Q: What does PBEsol ΔSCF on r2SCAN+rVV10 geometries give for a C atom (in C6H10; bonded to 2 C, and to Si of the surface) of reacted 3-hexyne (turned into C7H13 (with CH3 from the slab, on Si)) on α-cristobalite SiO2(101) surface with 2.4 OSi(CH3)3 and 2.4 OH groups per nm² (coverage 0.61 per nm²) (remark: its lab check passed, but had no case like this; one of several forms of this termination; other products may be lower)?
A: The C 1s BE (vs. E_vac of the adsorbate-free surface, one-point calibration to experiment) is 288.37 eV.

Q: What does RPBE ΔSCF on r2SCAN+rVV10 geometries give for a C atom (bonded to 3 C and Pt) of intact adsorbed Pt(MeCp)Me3 on bare (0001)-oriented ruthenium surface (coverage 0.99 per nm²) (remark: its lab check passed, but had no case like this; partly dissociated, with a bond stretched by over 18%; at best metastable, as a reacted form is lower)?
A: The EB(C 1s) (EF = 0, calibrated to one experimental line) is 284.45 eV.

Task: estimate the r2SCAN ΔSCF on r2SCAN+rVV10 geometries result for a C atom (bonded to 2 H, N and C; one of 2 alike) of intact adsorbed trimethyl(pyrrolidino)silane on HfO2(-111) (monoclinic, hydroxylated, 2.3 terminal OH nm⁻² + 2.3 bridging OH nm⁻²) (coverage 0.76 per nm²) (remark: its lab check passed, but had no case like this).
Answer: C 1s BE (vs. E_vac of the adsorbate-free surface, one-point calibration to experiment) 290.66 eV

Q: What does PBEsol ΔSCF on r2SCAN+rVV10 geometries give for a C atom (in CH3; bonded to 3 H, and to O of the surface) of reacted AlHMe2 (split into CH3Al (on Ir and O), H (on Ir) and CH3 (on O)) on Ir(111), with a quarter layer of O in fcc hollows (2×2) (coverage 0.98 per nm²) (remark: its lab check passed, but had no case like this; other products may be lower)?
A: The EB(C 1s) (EF = 0, calibrated to one experimental line) is 285.49 eV.

Q: What does r2SCAN ΔSCF on r2SCAN+rVV10 geometries give for a C atom (in CH3; bonded to 3 H, and to O of the surface) of reacted AlMe2Cl (split into CH3AlCl (on O) and CH3 (on O)) on bare a-InGaZnO4 (coverage 0.86 per nm²) (remark: its lab check passed, but had no case like this; one small patch, and a learned potential made the glass; other products may be lower)?
A: The C 1s BE (vs. E_vac of the adsorbate-free surface, one-point calibration to experiment) is 292.57 eV.

Task: estimate the PBEsol ΔSCF on r2SCAN+rVV10 geometries result for a C atom (bonded to 3 H and C; one of 3 alike) of intact adsorbed AlEt3 on amorphous Al2O3 with 7.2 OH per nm² (coverage 0.90 per nm²) (remark: its lab check passed, but had no case like this; one small patch, and a learned potential made the glass; the surface is metastable, as it has a lower form).
Answer: C 1s BE (vs. E_vac of the adsorbate-free surface, one-point calibration to experiment) 288.97 eV

Task: estimate the RPBE ΔSCF on r2SCAN+rVV10 geometries result for a C atom (bonded to H and 2 C, and to Cu of the surface; one of 3 alike) of intact adsorbed pyridine on bare (100)-oriented copper surface (coverage 0.99 per nm²) (remark: its lab check passed, but had no case like this).
Answer: EB(C 1s) (EF = 0, calibrated to one experimental line) 284.29 eV

Q: What does PBEsol ΔSCF on r2SCAN+rVV10 geometries give for a C atom (bonded to H and 2 C, and to Ti of the surface; one of 2 alike) of intact adsorbed thiophene on clean TiN(100) surface (coverage 0.86 per nm²) (remark: its lab check passed, but had no case like this)?
A: The EB(C 1s) (EF = 0, calibrated to one experimental line) is 284.58 eV.

Q: What does PBEsol ΔSCF on r2SCAN+rVV10 geometries give for a C atom (bonded to 3 H and N; C-N 1.45 Å; one of 2 alike) of intact adsorbed Ta(NMe2)5 on clean CoSi2(111) with the surface stacking sequence Si/Co/Si (coverage 0.91 per nm²) (remark: its lab check passed, but had no case like this; at best metastable, as a reacted form is lower; the hole is probably overscreened in this small cell; a charge-transfer final state, so the main line may lie higher)?
A: The EB(C 1s) (EF = 0, calibrated to one experimental line) is 286.77 eV.

Q: What does PBEsol ΔSCF on r2SCAN+rVV10 geometries give for a C atom (bonded to H, O and 2 C) of intact adsorbed iPrOH on hydroxylated (001) face of anatase-phase TiO2 bearing 4.7 terminal OH groups per square nanometer (coverage 0.78 per nm²) (remark: the real surface's full reconstruction is left out)?
A: The C 1s BE (vs. E_vac of the adsorbate-free surface, one-point calibration to experiment) is 292.07 eV.

Task: estimate the RPBE ΔSCF on r2SCAN+rVV10 geometries result for a C atom (bonded to 2 H and 2 C; C-C 1.52 Å; one of 3 alike) of intact adsorbed HexSH on bare (110)-oriented tungsten surface (coverage 0.88 per nm²) (remark: its lab check passed, but had no case like this; at best metastable, as a reacted form is lower).
Answer: EB(C 1s) (EF = 0, calibrated to one experimental line) 284.73 eV

Task: estimate the HSE06 ΔSCF on r2SCAN+rVV10 geometries result for a C atom (bonded to O and 2 C, and to Si of the surface) of intact adsorbed acetylacetone (enol) on bare Si(100) in the p(2×2) buckled-dimer reconstruction (coverage 0.85 per nm²) (remark: at best metastable, as a reacted form is lower).
Answer: C 1s BE (vs. E_vac of the adsorbate-free surface, one-point calibration to experiment) 290.68 eV

Task: estimate the HSE06 ΔSCF on r2SCAN+rVV10 geometries result for a C atom (in C3H9Si; bonded to 3 H and Si; one of 3 alike) of reacted SiMe3Cl (split into C3H9Si (on O) and Cl (on Zr)) on hydroxylated monoclinic ZrO2(-111), with 4.5 bridging OH per nm² (coverage 0.75 per nm²) (remark: its lab check passed, but had no case like this; other products may be lower).
Answer: C 1s BE (vs. E_vac of the adsorbate-free surface, one-point calibration to experiment) 289.16 eV

Task: estimate the HSE06 ΔSCF on r2SCAN+rVV10 geometries result for a C atom (bonded to 3 H and In) of intact adsorbed InMe3 on bare AlN(10-10) (coverage 1.08 per nm²) (remark: its lab check passed, but had no case like this; partly dissociated, with a bond stretched by over 18%; at best metastable, as a reacted form is lower).
Answer: C 1s BE (vs. E_vac of the adsorbate-free surface, one-point calibration to experiment) 289.20 eV

Task: estimate the RPBE ΔSCF on r2SCAN+rVV10 geometries result for a C atom (in C2H5S; bonded to 3 H and C) of reacted EtSH (split into C2H5S (on Ru) and H (on Ru)) on clean RuAl(110) surface (coverage 1.00 per nm²) (remark: its lab check passed, but had no case like this; other products may be lower).
Answer: EB(C 1s) (EF = 0, calibrated to one experimental line) 284.82 eV

Q: What does RPBE ΔSCF on r2SCAN+rVV10 geometries give for a C atom (bonded to 3 H and C) of gaseous butanethiol (BuSH) (isolated molecule)?
A: The binding energy Eb of the carbon 1s level with respect to the vacuum level on a scale anchored to one measured peak is 290.60 eV and the C 1s BE shift from C with 4 bonded H neighbors in CH4 vapor is -0.24 eV.

Task: estimate the PBEsol ΔSCF on r2SCAN+rVV10 geometries result for a C atom (in CO; bonded to O, and to 3 Mo of the surface) of reacted W(CO)6 (split into C5O5W (on Mo and O) and CO (on Mo)) on Mo(110) with half a monolayer of O adsorbed at three-fold hollows in a (2×1) pattern (coverage 0.89 per nm²) (remark: its lab check passed, but had no case like this; other products may be lower).
Answer: EB(C 1s) (EF = 0, calibrated to one experimental line) 285.25 eV

Task: estimate the RPBE ΔSCF on r2SCAN+rVV10 geometries result for a C atom (bonded to 2 H, C and Al; one of 2 alike) of gaseous chlorodiethylaluminium (AlEt2Cl) (isolated molecule) (remark: its lab check passed, but lacked some of these elements).
Answer: binding energy Eb of the carbon 1s level with respect to the vacuum level on a scale anchored to one measured peak 289.77 eV and C 1s BE shift from C with 4 bonded H neighbors in CH4 vapor -1.07 eV

Task: estimate the HSE06 ΔSCF on r2SCAN+rVV10 geometries result for a C atom (bonded to 3 C and Ru; C-C 1.42 to 1.50 Å, C-Ru 2.23 Å) of gaseous (2,4-dimethylpentadienyl)(ethylcyclopentadienyl)ruthenium (Ru(EtCp)(dmpd)) (isolated molecule) (remark: its lab check passed, but lacked some of these elements).
Answer: binding energy Eb of the carbon 1s level with respect to the vacuum level on a scale anchored to one measured peak 290.22 eV and C 1s BE shift from C with 4 bonded H neighbors in CH4 vapor -0.62 eV

Q: What does r2SCAN ΔSCF on r2SCAN+rVV10 geometries give for a C atom (in C3H7O2; bonded to H, 2 O and C) of reacted EtCOOH (turned into C3H7O2 (with H from the slab, on Si)) on (2×1)-reconstructed Si0.5Ge0.5(100) with each dimer atom capped by a single H (coverage 0.82 per nm²) (remark: one random arrangement of the alloy; other products may be lower)?
A: The C 1s BE (vs. E_vac of the adsorbate-free surface, one-point calibration to experiment) is 292.43 eV.

Task: estimate the r2SCAN ΔSCF on r2SCAN+rVV10 geometries result for a C atom (bonded to 3 H and N) of gaseous methylhydrazine (MeNHNH2) (isolated molecule).
Answer: binding energy Eb of the carbon 1s level with respect to the vacuum level on a scale anchored to one measured peak 291.58 eV, C 1s BE shift from C with 4 bonded H neighbors in CH4 vapor 0.74 eV, C 1s CLS in the initial-state approximation, relative to C bonded to 4 H in an isolated CH4 molecule 1.12 eV and core-hole screening part of the C 1s CLS relative to C coordinated to 4 H in an isolated CH4 molecule -0.38 eV

Task: estimate the r2SCAN ΔSCF on r2SCAN+rVV10 geometries result for a C atom (bonded to 3 H and N; one of 10 alike) of gaseous pentakis(dimethylamido)niobium (Nb(NMe2)5) (isolated molecule) (remark: its lab check passed, but lacked some of these elements).
Answer: binding energy Eb of the carbon 1s level with respect to the vacuum level on a scale anchored to one measured peak 290.57 eV, C 1s BE shift from C with 4 bonded H neighbors in CH4 vapor -0.27 eV, C 1s CLS in the initial-state approximation, relative to C bonded to 4 H in an isolated CH4 molecule 0.84 eV and core-hole screening part of the C 1s CLS relative to C coordinated to 4 H in an isolated CH4 molecule -1.11 eV

Task: estimate the HSE06 ΔSCF on r2SCAN+rVV10 geometries result for a C atom (bonded to H and 2 C; the 3rd highest in binding energy of 3 such; one of 2 alike) of gaseous ethylbenzene (PhEt) (isolated molecule).
Answer: binding energy Eb of the carbon 1s level with respect to the vacuum level on a scale anchored to one measured peak 290.03 eV and C 1s BE shift from C with 4 bonded H neighbors in CH4 vapor -0.81 eV

Q: What does PBEsol ΔSCF on r2SCAN+rVV10 geometries give for a C atom (bonded to H and 2 C; one of 3 alike) of gaseous tris(acetylacetonato)rhodium (Rh(acac)3) (isolated molecule) (remark: its lab check passed, but lacked some of these elements)?
A: The binding energy Eb of the carbon 1s level with respect to the vacuum level on a scale anchored to one measured peak is 289.29 eV and the C 1s BE shift from C with 4 bonded H neighbors in CH4 vapor is -1.55 eV.